{"compound": "stibnite antimony(III) sulfide", "space_group": "No. 62", "system": "ruthenium interstitial defect", "method": "DD-RSH-CAM", "shortest Ru–S separation, defect charge +6 [Å]": 2.17, "shortest Ru–S separation, defect charge +3 [Å]": 2.42, "shortest Ru–S separation, defect charge +2 [Å]": 2.45, "shortest Ru–S separation, defect charge -2 [Å]": 2.31, "shortest Ru–S separation, defect charge -4 [Å]": 2.24}